Simulation summary

Crystal & Space group & System & Theory & Result \\
\hline
GdC2 & C2/c & - & DFT-PBEsol & polycrystalline longitudinal elastic wave velocity v_l 4.757 km s⁻¹; polycrystalline transverse sound velocity 2.546 km s⁻¹; elastic Debye temperature θ_D 351.0 K \\
TiCaF6 & Fm-3m & +1% (001) biaxial strain & r²SCANh & calculated energy gap 6.48 eV \\